{"formula": "zinc-blende GaP", "sg": "F-43m", "case": "Sb on Ga's site, charge -1, spin 1/2, about C3v symmetry, nucleus: Sb with 3 P at 2.59 Å, part of the defect and with the most spin", "xc": "r²SCAN on HSE06 geometries", "remark": "the isotropic part lacks core polarization; in a test radical the isotropic part was over 25% off the all-electron value", "isotropic ¹²¹Sb hyperfine coupling constant [MHz]": 2336, "anisotropic HFCC A_dip(¹²¹Sb) (with A∥ = A_iso + 2A_dip) [MHz]": 251}